3C-SiC (space group F-43m), point defect Cu<sub>Si</sub>, 3C polytype, charge -2, spin 1/2, about C1 symmetry, nucleus: Si with 4 C at 1.83 to 1.91 Å, 3.05 Å from the atom with the most spin by DD-PBE0 on HSE06 geometries (remark: the isotropic part lacks core polarization) -> ²⁹Si isotropic hyperfine coupling constant 6.98 MHz, b(²⁹Si) (A∥ = a + 2b) -0.58 MHz
zinc blende SiGe, O<sub>i</sub>-P<sub>Ge</sub>, an ordered alloy, charge 0, spin 1/2, about Cs symmetry, nucleus: Si with 4 Ge at 2.40 to 2.41 Å, 5.98 Å from the atom with the most spin, mean of 2 alike by PBEsol on HSE06 geometries (remark: this charge is never the stable one; probably depends on the cell's size; sensitive to the k-mesh; the isotropic part lacks core polarization) -> ²⁹Si isotropic hyperfine coupling constant -21.1 MHz, b(²⁹Si) (A∥ = a + 2b) -0.81 MHz
alpha-quartz SiO2 (space group P3221), Ga on Si's site next to Ge on Si's site, charge 0, spin 1/2, about C1 symmetry, nucleus: Si with 4 O at 1.60 to 1.62 Å, 3.97 Å from the atom with the most spin by HSE06 (remark: HSE06, which gave the structure, may spread the hole too far; the isotropic part lacks core polarization) -> ²⁹Si isotropic hyperfine coupling constant 2.29 MHz, b(²⁹Si) (A∥ = a + 2b) -0.41 MHz
diamond cubic Si (space group Fd-3m), Bi on Si's site next to Zn on Si's site, charge 0, spin 1/2, about Cs symmetry, nucleus: Si with 1 Zn at 2.33 Å and 3 Si at 2.33 to 2.35 Å, 4.03 Å from the atom with the most spin, mean of 2 alike by DD-PBE0 on HSE06 geometries (remark: probably depends on the cell's size; rough, as it's sensitive to the k-mesh; the isotropic part lacks core polarization) -> ²⁹Si isotropic hyperfine coupling constant -5.64 MHz, b(²⁹Si) (A∥ = a + 2b) -5.09 MHz
hafnon (HfSiO<sub>4</sub>), point defect Co<sub>Hf</sub>, charge -3, spin 1, about C2v symmetry, nucleus: Si with 4 O at 1.59 to 1.64 Å, 3.77 Å from the atom with the most spin, mean of 2 alike by HSE06 (remark: the isotropic part lacks core polarization) -> ²⁹Si isotropic hyperfine coupling constant -0.83 MHz, b(²⁹Si) (A∥ = a + 2b) -0.33 MHz
theta-Al2O3 (space group C2/m), Si on Al's site next to Si on Al's site, charge +1, spin 1/2, on the Al site with 4 O at a mean 1.77 Å and the Al site with 4 O at a mean 1.77 Å, about Cs symmetry, nucleus: Si with 4 O at 1.67 to 1.73 Å, part of the defect and with the most spin, mean of 2 alike by HSE06 (remark: this charge is never the stable one; the isotropic part lacks core polarization) -> ²⁹Si isotropic hyperfine coupling constant -303 MHz, b(²⁹Si) (A∥ = a + 2b) -25.9 MHz
β-Si<sub>3</sub>N<sub>4</sub> (space group P6<sub>3</sub>/m), point defect Ir<sub>i</sub>, charge 0, spin 1/2, about C1 symmetry, nucleus: Si with 4 N at 1.72 to 1.74 Å, 3.54 Å from the atom with the most spin by HSE06 (remark: the isotropic part lacks core polarization) -> ²⁹Si isotropic hyperfine coupling constant 2.30 MHz, b(²⁹Si) (A∥ = a + 2b) -1.03 MHz
sinoite (Si<sub>2</sub>N<sub>2</sub>O), point defect Ni<sub>Si</sub>, charge +1, spin 5/2, about C1 symmetry, nucleus: Si with 1 O at 1.61 Å and 3 N at 1.71 to 1.74 Å, 3.09 Å from the atom with the most spin, mean of 2 alike by HSE06 (remark: the isotropic part lacks core polarization) -> ²⁹Si isotropic hyperfine coupling constant 5.14 MHz, b(²⁹Si) (A∥ = a + 2b) -0.25 MHz
hafnium zirconium oxide (HfZrO<sub>4</sub>) (space group Pc), Si<sub>Hf</sub>-Si<sub>Hf</sub>, polar orthorhombic phase, Hf and Zr in alternate (001) planes, charge -1, spin 1/2, about C1 symmetry, nucleus: Si with 5 O at 1.71 to 1.83 Å, part of the defect, 6.45 Å from the atom with the most spin by DD-PBE0 on HSE06 geometries (remark: this charge is never the stable one; the isotropic part lacks core polarization) -> ²⁹Si isotropic hyperfine coupling constant -0.01 MHz, b(²⁹Si) (A∥ = a + 2b) -0.12 MHz
zircon-type ZrSiO<sub>4</sub>, point defect La<sub>Zr</sub>, charge +1, spin 1, about C1 symmetry, nucleus: Si with 4 O at 1.60 to 1.65 Å, 1.65 Å from the atom with the most spin by PBEsol on HSE06 geometries (remark: the defect's images may have set the spin's place; the isotropic part lacks core polarization) -> ²⁹Si isotropic hyperfine coupling constant 9.79 MHz, b(²⁹Si) (A∥ = a + 2b) -0.39 MHz
wurtzite AlN (space group P6<sub>3</sub>mc), Si<sub>Al</sub>-O<sub>N</sub>, charge +1, spin 1/2, about Cs symmetry, nucleus: Si with 3 N at 1.78 Å, part of the defect and with the most spin by PBEsol on HSE06 geometries (remark: this charge is never the stable one; the isotropic part lacks core polarization) -> ²⁹Si isotropic hyperfine coupling constant -805 MHz, b(²⁹Si) (A∥ = a + 2b) -53.7 MHz